In experiments on Ge (Ia-3), the density is 5846 kg/m³ (δ, cubic, metastable, decompressed from high pressure). In experiments on Ge (diamond structure, Fd-3m), the cohesive energy is 3.85 eV per atom (single crystal). According to r²SCAN, Ge (Ia-3) has a crystallographic density Dx of 5.70 g/cm^3, an energy relative to the most stable decomposition products of 167 meV/atom, a cohesive energy of 3.71 eV atom⁻¹ and a N(EF) of 0.10 per eV per atom.
Experiment gives As4S5 (P21/m) a density of 3.385 g/cm³ (uzonite). At the r2SCAN+rVV10 level, As4S5 (P21/m) shows a crystallographic density Dx of 3.36 g/cm^3, an energy relative to the most stable decomposition products of 9 meV/atom and a cohesive energy of 3.23 eV atom⁻¹.
At the r²SCAN level, ThFe2B2 (I4/mmm) (non-spin-polarized) shows a crystallographic density Dx of 9.37 g/cm^3, a cohesive energy of 5.78 eV atom⁻¹ and a N(EF) of 0.583 per eV per atom.
At the r²SCAN level, Sr4ZrN4 (P21/c) (non-spin-polarized) shows a crystallographic density Dx of 4.66 g/cm^3 and a cohesive energy of 4.69 eV atom⁻¹.
At the r2SCAN+rVV10 level, VSb2Se7 (C2/m) shows a crystallographic density Dx of 5.40 g/cm^3, an energy relative to the most stable decomposition products of 72 meV/atom, a cohesive energy of 3.28 eV atom⁻¹ and a N(EF) of 0.04 per eV per atom.
At the r2SCAN+U level, FeZrO4 (P4/mmm) shows a crystallographic density Dx of 5.63 g/cm^3, an energy relative to the most stable decomposition products of 328 meV/atom and a N(EF) of 0.62 per eV per atom.
At the r²SCAN level, Zr7N (P21/m) (non-spin-polarized) shows a crystallographic density Dx of 6.53 g/cm^3, a cohesive energy of 6.09 eV atom⁻¹ and a N(EF) of 0.675 per eV per atom.
At the r²SCAN level, CaNiSnN2 (R3m) (non-spin-polarized) shows a crystallographic density Dx of 5.81 g/cm^3, a cohesive energy of 4.16 eV atom⁻¹ and a N(EF) of 0.636 per eV per atom.